First-principles data

r2SCAN predicts that Ru4Ga3B2 (P4/mmm) has an unscreened Drude plasma energy of 3.43 eV, a minimum unscreened plasma energy over polarizations of 2.81 eV, a lowest plasmon frequency of 21.73 eV, a total solar absorptance of an opaque surface of 50 %, a luminous transmittance of a 10 nm thick film of 30 % and a hyperbolic bandwidth of 0.00 eV.